Calculated properties

We ran DFT (r2SCAN) on P_Si–N_i in 4H-carborundum (space group P63mc) (4H polytype, charge 0, Cs symmetry, local vibrational mode: the highest of 3, an asymmetric C-N-P stretch) and found that its proportion of the vibrational mode's kinetic energy localised on the nitrogen of the defect is 0.69, its fraction of the mode's kinetic energy on a C atom 1.42 Å from the defect's N atom is 0.23, its proportion of the vibrational mode's kinetic energy localised on the phosphorus of the defect is 0.07 and its angle between the c axis and the displacement of the defect N atom is 69 °.
When Ti on Si's site next to interstitial H in β-Si3N4 (space group P63/m) (charge -2, Cs symmetry, local vibrational mode: the 6th highest of 7, mostly of atoms other than the defect's H, in a phonon gap) is calculated with DFT (r2SCAN), the fractional contribution to the kinetic energy of the mode from one nitrogen atom located 2.12 Å from the defect hydrogen is 0.23, the fraction of the mode's kinetic energy on a Si atom 1.74 Å from the defect's H atom is 0.10, the mode KE fraction on one nearby N is 0.10, the fraction of the mode's kinetic energy on a Si atom 1.75 Å from the defect's H atom is 0.09, the fractional contribution to the mode's kinetic energy from the larger contributor of 2 nitrogen atoms 2.14 Å from the defect's hydrogen is 0.09 and the mode kinetic energy fraction on N at 2.14 Å from the defect H atom (lower value of 2 such neighbors) is 0.08.
When N_O–H_i in monoclinic hafnium dioxide (charge +2, at a 3-fold site of O, C1 symmetry, local vibrational mode: the highest of 3, mainly a stretch of N-H) is calculated with DFT (r2SCAN), the proportion of the vibrational mode's kinetic energy localised on the hydrogen of the defect is 0.93 and the proportion of the vibrational mode's kinetic energy localised on the nitrogen of the defect is 0.07.
When the point defect C_O in corundum (aluminium oxide) (charge -2, C1 symmetry, local vibrational mode: the 2nd highest of 2) is calculated with DFT (r2SCAN) (remark: may lie within the host's longitudinal optical band), the proportion of the vibrational mode's kinetic energy localised on the carbon of the defect is 0.68, the fractional contribution to the kinetic energy of the mode from one aluminum atom located 1.89 Å from the defect carbon is 0.04, the fractional contribution to the kinetic energy of the mode from one aluminum atom located 1.87 Å from the defect carbon is 0.02 and the angle between the c axis and the displacement of the defect C atom is 83 °.
When N on Se's site next to Nb on W's site in 2H-WSe2 (space group P63/mmc) (2H polytype, at the measured lattice, charge 0, Cs symmetry, local vibrational mode: the highest of 3) is calculated with DFT (r2SCAN), the proportion of the vibrational mode's kinetic energy localised on the nitrogen of the defect is 0.95, the fraction of the mode's kinetic energy on a W atom 1.98 Å from the defect's N atom is 0.02 and the angle between the c axis and the displacement of the defect N atom is 42 °.
When Li_Zn–H_i in indium gallium zinc oxide (space group P2/m) (Ga and Zn ordered in rows, charge 0, C1 symmetry, local vibrational mode: the highest of 3, mainly a stretch of O-H) is calculated with DFT (r2SCAN), the proportion of the vibrational mode's kinetic energy localised on the hydrogen of the defect is 0.94 and the fractional contribution to the kinetic energy of the mode from one oxygen atom located 1.00 Å from the defect hydrogen is 0.06.
When N_O–P_Si in quartz (silicon dioxide) (space group P3221) (charge 0, C1 symmetry, local vibrational mode: the 2nd highest of 3, mostly of atoms other than the defect's N and P, in a phonon gap) is calculated with DFT (r2SCAN), the fractional contribution to the kinetic energy of the mode from one oxygen atom located 1.58 Å from the defect phosphorus is 0.40, the fractional contribution to the mode's kinetic energy from the larger contributor of 2 oxygen atoms 1.57 Å from the defect's phosphorus is 0.13, the mode kinetic energy fraction on O at 1.57 Å from the defect P atom (lower value of 2 such neighbors) is 0.11 and the proportion of the vibrational mode's kinetic energy localised on the phosphorus of the defect is 0.09.
We ran DFT (r2SCAN) on F on O's site next to interstitial H in beta-Ga2O3 (space group C2/m) (charge 0, at a 3-fold site of O, C1 symmetry, local vibrational mode: the 3rd highest of 3, a bend or wag of H across its bonds to Ga and Ga) and found that its proportion of the vibrational mode's kinetic energy localised on the hydrogen of the defect is 0.92 and its proportion of the vibrational mode's kinetic energy localised on the fluorine of the defect is 0.03.
When B_Ga–F_N in alpha-gallium(III) nitride (charge +2, Cs symmetry, local vibrational mode: the 3rd highest of 9, mostly of atoms other than the defect's B and F) is calculated with DFT (r2SCAN), the fractional contribution to the mode's kinetic energy from the larger contributor of 2 nitrogen atoms 1.53 Å from the defect's boron is 0.34, the mode kinetic energy fraction on N at 1.53 Å from the defect B atom (lower value of 2 such neighbors) is 0.30 and the fractional contribution to the kinetic energy of the mode from one nitrogen atom located 1.52 Å from the defect boron is 0.30.
We ran DFT (r2SCAN) on H_i–H_i in anatase titania (charge +2, C2h symmetry, local vibrational mode: the 4th highest of 4, shared by the defect's H and H) (remark: may lie within the host's longitudinal optical band) and found that its fraction of the mode's kinetic energy on one of the two H atoms of the defect is 0.50, its mode kinetic energy fraction on the second of the defect's two H atoms is 0.39, its fractional contribution to the kinetic energy of the mode from one oxygen atom located 0.98 Å from the defect hydrogen is 0.02 and its tilt of the oscillation direction away from the c-axis for one of the two H atoms of the defect complex is 86 °.
We ran DFT (r2SCAN) on Mg_Al–N_O in rhombohedral perovskite lanthanum aluminum oxide (charge +3, C1 symmetry, local vibrational mode: the highest of 2 found about its light atoms, mainly a stretch of O-N) (remark: the defect has a further local mode, which wasn't calculated) and found that its proportion of the vibrational mode's kinetic energy localised on the nitrogen of the defect is 0.56, its fractional contribution to the kinetic energy of the mode from one oxygen atom located 1.34 Å from the defect nitrogen is 0.35, its fractional contribution to the kinetic energy of the mode from one oxygen atom located 1.37 Å from the defect nitrogen is 0.08 and its angle between the c axis and the displacement of the defect N atom is 35 °.
We ran DFT (r2SCAN) on the point defect Si_Y in bixbyite yttrium(III) oxide (charge +1, C2 symmetry, local vibrational mode: the 2nd highest of 4) and found that its proportion of the vibrational mode's kinetic energy localised on the silicon of the defect is 0.32, its fractional contribution to the mode's kinetic energy from the larger contributor of 2 oxygen atoms 1.69 Å from the defect's silicon is 0.32, its mode kinetic energy fraction on O at 1.69 Å from the defect Si atom (lower value of 2 such neighbors) is 0.29 and its angle of the mode eigenvector to a ⟨100⟩ axis at the defect's silicon atom is 2 °.
We ran DFT (r2SCAN) on H_i–O_i in ordered Hf0.5Zr0.5O2 (space group Pc) (polar orthorhombic phase, Hf and Zr in alternate (001) planes, charge -3, C1 symmetry, local vibrational mode: the 2nd highest of 4) and found that its proportion of the vibrational mode's kinetic energy localised on the hydrogen of the defect is 0.96.
When interstitial C next to interstitial O in diamond cubic Si (space group Fd-3m) (charge 0, Cs symmetry, local vibrational mode: the 5th highest of 5) is calculated with DFT (r2SCAN), the higher of the kinetic energy distribution (KED) fractions for the 2 silicon atoms 1.78 Å from the defect's carbon is 0.20, the kinetic energy fraction of the mode localized on the smaller contributor of the 2 Si neighbors at 1.78 Å from the defect C is 0.20, the proportion of the vibrational mode's kinetic energy localised on the oxygen of the defect is 0.19, the fraction of the mode's kinetic energy on a Si atom 1.75 Å from the defect's O atom is 0.14 and the fraction of the mode's kinetic energy on a Si atom 1.76 Å from the defect's C atom is 0.09.
When Si_Zr–H_i in monoclinic zirconium oxide (charge -1, C1 symmetry, local vibrational mode: the highest of 6, mainly a stretch of Si-H) is calculated with DFT (r2SCAN), the proportion of the vibrational mode's kinetic energy localised on the hydrogen of the defect is 0.97 and the proportion of the vibrational mode's kinetic energy localised on the silicon of the defect is 0.03.
When O_P–Zn_Ga in zinc-blende gallium(III) phosphide (charge 0, C3v symmetry, local vibrational mode: the highest of 2, 2-fold degenerate) is calculated with DFT (r2SCAN) (remark: may lie within the host's longitudinal optical band), the proportion of the vibrational mode's kinetic energy localised on the oxygen of the defect is 0.77.
When the point defect H_i in bixbyite scandium(III) oxide (charge +1, C1 symmetry, local vibrational mode: the 2nd highest of 3, a bend or wag of H across its bond to O) is calculated with DFT (r2SCAN), the proportion of the vibrational mode's kinetic energy localised on the hydrogen of the defect is 0.95 and the angle of the mode eigenvector to a ⟨100⟩ axis at the defect's hydrogen atom is 24 °.
We ran DFT (r2SCAN) on B_Ge–H_i in zinc-blende Si0.5Ge0.5 (an ordered alloy, charge 0, C3v symmetry, local vibrational mode: the 5th highest of 6, 2-fold degenerate, in a phonon gap) and found that its maximum kinetic energy distribution (KED) fraction among the 3 silicon atoms 2.08 Å from the defect's boron is 0.15, its squared amplitude of the normalized mass-weighted eigenvector on a Si atom 2.08 Å from the defect B, 2nd largest of 3 such values is 0.15, its kinetic energy fraction of the mode localised on the 3rd largest contributor of the 3 Si neighbours at 2.08 Å from the defect B is 0.14, its proportion of the vibrational mode's kinetic energy localised on the boron of the defect is 0.12, its squared amplitude of the normalized mass-weighted eigenvector on a nearby Ge atom (larger value of 2 such atoms) is 0.04 and its fractional contribution of a nearby germanium atom to the kinetic energy of the mode (lesser of 2 such contributions) is 0.04.
We ran DFT (r2SCAN) on B on Ga's site next to a vacancy of Ga in zinc-blende GaAs (space group F-43m) (charge -3, Cs symmetry, local vibrational mode: the 2nd highest of 3) and found that its proportion of the vibrational mode's kinetic energy localised on the boron of the defect is 0.94, its fractional contribution to the kinetic energy of the mode from one arsenic atom located 2.16 Å from the defect boron is 0.02 and its angle of the mode eigenvector to a ⟨100⟩ axis at the defect's boron atom is 6 °.
We ran DFT (r2SCAN) on Al on La's site in hexagonal La2O3 (space group P-3m1) (charge 0, C3 but nearly C3v symmetry, local vibrational mode: the 2nd highest of 3, mostly of atoms other than the defect's Al) and found that its fractional contribution to the kinetic energy of the mode from one oxygen atom located 1.81 Å from the defect aluminum is 0.41, its fractional contribution to the mode's kinetic energy from the larger contributor of 2 oxygen atoms 1.80 Å from the defect's aluminum is 0.19, its fractional contribution to the kinetic energy of the mode from one oxygen atom located 1.79 Å from the defect aluminum is 0.18, its mode kinetic energy fraction on O at 1.80 Å from the defect Al atom (lower value of 2 such neighbors) is 0.16 and its proportion of the vibrational mode's kinetic energy localised on the aluminum of the defect is 0.04.
We ran DFT (r2SCAN) on Sn on Zn's site next to interstitial H in wurtzite ZnO (space group P63mc) (charge +1, Cs symmetry, local vibrational mode: the 2nd highest of 4, a bend or wag of H across its bond to O) and found that its proportion of the vibrational mode's kinetic energy localised on the hydrogen of the defect is 0.93, its fractional contribution to the kinetic energy of the mode from one oxygen atom located 0.97 Å from the defect hydrogen is 0.05 and its angle between the c axis and the displacement of the defect H atom is 17 °.
We ran DFT (r2SCAN) on C on O's site next to interstitial H in bixbyite In2O3 (space group Ia-3) (charge +1, C1 symmetry, local vibrational mode: the 6th highest of 6, in a phonon gap) (remark: may lie within the host's longitudinal optical band) and found that its fractional contribution to the kinetic energy of the mode from one indium atom located 2.07 Å from the defect hydrogen is 0.03.
We ran DFT (r2SCAN) on Cl_S–H_i in molybdenite (molybdenum(IV) sulfide) (space group P63/mmc) (2H polytype, at the measured lattice, charge 0, Cs symmetry, local vibrational mode: the 4th highest of 5, mostly of atoms other than the defect's H, in a phonon gap) and found that its fraction of the mode's kinetic energy on a Cl atom 1.86 Å from the defect's H atom is 0.60, its mode KE fraction on one nearby Mo is 0.07 and its fraction of the mode's kinetic energy on a Mo atom 1.62 Å from the defect's H atom is 0.05.
When C_Ge–H_i in diamond-cubic germanium (space group Fd-3m) (at the measured lattice, charge -1, C3v symmetry, local vibrational mode: the highest of 4, mainly a stretch of C-H) is calculated with DFT (r2SCAN), the proportion of the vibrational mode's kinetic energy localised on the hydrogen of the defect is 0.93, the proportion of the vibrational mode's kinetic energy localised on the carbon of the defect is 0.07 and the angle of the mode eigenvector to a ⟨111⟩ axis at the defect's hydrogen atom is 0 °.